Calculated properties

Crystal, System, Method, Remark, Result
"gallium zinc oxide (amorphous, 1 Ga per 2 Zn)", "Zn atom (bonded to 4 O; 2.80 Å from the defect) at interstitial H (charge -1; as a hydroxyl; nearest metals Ga at 2.4 Å, Ga at 2.5 Å, Zn at 2.8 Å, Ga at 2.8 Å and Zn at 3.3 Å)", DFT-r2SCAN, "such values missed their lab check; a learned potential made the glass; it may ionize in a larger cell; metals trap two of the electrons, and in HSE06 such forms are almost never as stable as charge +1; includes a lasting rearrangement of the glass", C_Q(⁶⁷Zn) -22.0 MHz; ηQ 0.86
amorphous In-Zn oxide (In:Zn = 1:5), "Zn atom (neighbours O at 1.97, 2.01 and 2.03 Å; H at 1.67 Å; nearest metal Zn at 2.67 Å; 1.67 Å from the defect) at an O vacancy holding one H (charge +1; as H on metal; the missing O was bonded to 4 Zn; nearest metals Zn at 1.9 Å, Zn at 2.0 Å, Zn at 2.2 Å, Zn at 2.3 Å and Zn at 2.7 Å)", DFT-r2SCAN, such values missed their lab check; a learned potential made the glass, C_Q(⁶⁷Zn) 11.2 MHz; ηQ 0.48
"indium zinc oxide (amorphous, 1 In per 2 Zn)", "Zn atom (bonded to 3 O; to 4 O without the defect; 2.04 Å from the defect) at an O vacancy (charge 0; the missing O was bonded to 5 Zn; nearest metals Zn at 1.7 Å, Zn at 1.8 Å, Zn at 2.0 Å, Zn at 2.1 Å and Zn at 2.5 Å)", HSE06 on r2SCAN geometries, such values missed their lab check; a learned potential made the glass; it may ionize in a larger cell, C_Q(⁶⁷Zn) 27.8 MHz
amorphous In-Ga-Zn-O (In:Ga:Zn = 2:1:3), "Zn atom (bonded to 4 O; to 5 O without the defect; 2.45 Å from the defect) at an O vacancy holding one H (charge +1; as H on metal; the missing O was bonded to 3 In and 1 Zn; nearest metals In at 2.0 Å, In at 2.1 Å, Zn at 2.5 Å, In at 2.6 Å and Zn at 3.2 Å)", LAK on r2SCAN geometries, such values missed their lab check; a learned potential made the glass, C_Q(⁶⁷Zn) 18.6 MHz
"gallium zinc oxide (amorphous, 1 Ga per 1 Zn)", "Zn atom (bonded to 4 O; 3.75 Å from the defect) at interstitial H (charge +1; as a hydroxyl; nearest metals Ga at 2.3 Å, Ga at 2.3 Å, Zn at 2.4 Å, Ga at 2.7 Å and Zn at 3.0 Å)", LAK on r2SCAN geometries, such values missed their lab check; a learned potential made the glass; includes a lasting rearrangement of the glass, C_Q(⁶⁷Zn) 20.3 MHz
amorphous Ga-Zn oxide (Ga:Zn = 1:5), "Zn atom (bonded to 4 O at 1.88 to 2.27 Å), defect-free, quenched sample 5", DFT-r2SCAN, such values missed their lab check; a learned potential made the glass, C_Q(⁶⁷Zn) 26.5 MHz; ηQ 0.50
"gallium zinc oxide (amorphous, 2 Ga per 1 Zn)", "Zn atom (bonded to 4 O; 3.03 Å from the defect) at an O vacancy (charge +2; the missing O was bonded to 3 Ga and 1 Zn; nearest metals Ga at 2.4 Å, Ga at 2.4 Å, Ga at 2.5 Å, Zn at 2.7 Å and Zn at 3.0 Å)", DFT-r2SCAN, such values missed their lab check; a learned potential made the glass; includes a lasting rearrangement of the glass, C_Q(⁶⁷Zn) 19.7 MHz; ηQ 0.33